formula & case & theory & remark & isotropic hyperfine interaction with the indium-115 nucleus [MHz] & principal hyperfine parameter Aii of ¹¹⁵In (smallest in magnitude) [MHz] & middle eigenvalue of the In-115 hyperfine matrix (ordered by magnitude) [MHz] & ¹¹⁵In hyperfine coupling tensor principal component (largest in magnitude) [MHz] \\
\hline
amorphous InGaZnO4 of low density (5.53 g/cm³) & In atom (neighbours O at 2.05, 2.09, 2.11, 2.15 and 2.49 Å; nearest metal Ga at 3.04 Å; 3.69 Å from the defect) at an O vacancy holding one H (charge 0; as H on metal; the missing O was bonded to 2 In and 1 Zn; nearest metals Zn at 1.9 Å, In at 2.2 Å, In at 2.2 Å, In at 3.2 Å and Zn at 3.2 Å) & HSE06 on r2SCAN geometries & not checked against measurements; a learned potential made the glass; it may ionize in a larger cell; this method's Ga and In couplings were 30 to 70% too small in two measured radicals; the isotropic part lacks core polarization; this form is never the stable one in HSE06 & 55.4 & 53.9 & 54.2 & 58.1 \\